Ru2LaAsP (I4mm, tetragonal); PET-OMat-S (machine-learned potential); shear modulus (Hill average): 49.61 GPa; Young's modulus (Hill average): 127.8 GPa; elastic constant C11: 229.3 GPa; elastic constant C12: 100.2 GPa; elastic constant C13: 68.36 GPa; elastic constant C33: 92.13 GPa
C2H7ClN4O5 (P21/c, monoclinic), 2 GPa; DD-RSH-CAM; calculated band gap: 9.19 eV
PtHfSe2Te2 (P3m1, trigonal); rev-vdW-DF2; density of states within about 0.2 eV of the Fermi level: 0.195 states/eV per atom
Fe2CoSe4 (C2/m, monoclinic); HSE06 (remark: doubtful); volume: 18.3 Å³ per atom
ZnSc2GeN4 (I-42m); N12; lowest optical phonon at the zone centre (negative if imaginary): 168.2 cm⁻¹
δ′-NbN (P63/mmc), -1.5% uniaxial strain along [11-20]; rev-vdW-DF2; density of states within about 0.2 eV of the Fermi level: 0.198 states/eV per atom; mean Fermi velocity: 4.389 10⁵ m/s
C4H6O2 (Fdd2, orthorhombic), 2 GPa; r2SCAN+D3(BJ); mean electron effective mass: 1.73 electron masses
Ba2RuCoO6 (C2/m), on the lattice of Sr2RuCoO6; PBEsol; mean distance to the nearest neighbour: 2.063 Å; mean distance from the Ba site to its 12 nearest neighbours: 2.709 Å